cubic HfIr₂ in Fd-3m | DFT-PBEsol | min. optical phonon freq. at Γ (imag. as negative) -87.66 cm-1
cubic TlSrHg₂ in Fm-3m, at the lattice parameters of NaSrHg₂ | DFT-PBEsol (remark: without LO-TO splitting) | ω_max(Γ) 105 cm-1
MnBi2Te4, sheet, +1.6% biaxial strain in its plane | DFT (r2SCAN) | electron affinity 3.97 eV
cubic YTiO₃ in Pm-3m | DFT-PBE | N(E) within ~0.2 eV of E_F 0.374 states/eV per atom
cubic K₂PtH₆ in Fm-3m | DFT-PBE | min. optical phonon freq. at Γ (imag. as negative) 102.5 cm-1 | average high-frequency dielectric constant 2.742
cubic KNbH₃ in Pm-3m | PET-OMat-S (machine-learned potential) | B_0 54 GPa
WMo2 in Fmmm, +1% uniaxial strain along [001] | DFT (r2SCAN) | N(E) within ~0.2 eV of E_F 0.485 states/eV per atom | average v_F 8.246 10⁵ m/s
La2ScAlO6 in I4/m, at 4 GPa | PET-OMAD-S (machine-learned potential) | volume per atom 11.8 A^3/atom
monoclinic CuInSn in Cm | PET-OMat-S (machine-learned potential) | Voigt–Reuss–Hill shear modulus 21.09 GPa | Young's modulus (Voigt–Reuss–Hill average) 56.36 GPa | Voigt-Reuss-Hill Poisson ratio ν_VRH 0.336 | aggregate compressional wave velocity V_P 3.395 km s⁻¹ | aggregate shear-wave velocity V_S 1.686 km s⁻¹ | Debye temperature derived from elastic moduli 200.5 K
orthorhombic Sn₂GeSiO₈ in Pmmm, -0.8% [100] uniaxial strain | MACE-MPA-0 (machine-learned potential) | volume per atom 10.8 A^3/atom
orthorhombic SnSi₃CGe₃ in Pmm2 | DFT-PBEsol | lattice parameter along the a axis 3.833 Å | b-axis lattice constant 7.563 Å | unit cell dimension c 5.409 Å | ρ_calc 4.584 g/cm^3 | avg. NN distance r_NN 2.175 Å
monoclinic CoPd₃Ge₂Si₂ in Pm | PET-OMat-S (machine-learned potential) | volume per atom 15.0 A^3/atom
cubic Cs₂PbClF₆ in Fm-3m | TPSS | N(E) within ~0.2 eV of E_F 0.933 states/eV per atom
monoclinic MgZn₃Cd₂O₆ in Cm | HSE06@PBE | computed energy band gap 2.09 eV
Pb2HfNbO6 in Pmm2 | DFT-PBE | N(E) within ~0.2 eV of E_F 0.360 states/eV per atom
orthorhombic PdNi₂ in Immm, non-spin-polarized | DFT-PBEsol (remark: doubtful: it includes the strain energy of another functional's geometry) | ΔE relative to the ferromagnetic (FM) start 65.75 meV per Ni atom
monoclinic HfSnTe₃S in Pm, +1.5% shear, axes [010] and [100] | r2SCAN+D3(BJ) | avg. NN distance r_NN 2.718 Å | minimum first-shell coordination distance d_min of Sn 2.812 Å | distance from tin to the furthest atom in its first coordination sphere 3.321 Å
monoclinic Ti₈Si₅Ge₃ in Pm, ε_biax = +1% in the (001) plane | SCAN | N(E) within ~0.4 eV of E_F 0.525 states/eV per atom
tetragonal Li₄SrSe₂I₂ in P4/mmm | PBE+SOC (remark: doubtful: it includes the strain energy of another functional's geometry) | formation energy from the elements -1.36 eV per atom
cubic PbCaFeNbO₆ in F-43m | CHGNet 0.3.0 (machine-learned potential) (remark: not the ground state) | volume per atom 12.9 A^3/atom
AsSbSTe₂, ultrathin sheet, biaxial strain ε_∥ = +1.6% | RPBE (remark: doubtful) | electron affinity 4.89 eV
BaPdO2 in P4/mmm | DFT (LDA) (remark: doubtful) | N(E) within ~0.4 eV of E_F 0.471 states/eV per atom
trigonal SnO₂ in P3₂21 | SevenNet-0 (machine-learned potential) | E − E(C2221) -54.23 meV/atom
hexagonal TiC in P6₃/mmc | DFT-PBE | N(E) within ~0.2 eV of E_F 0.131 states/eV per atom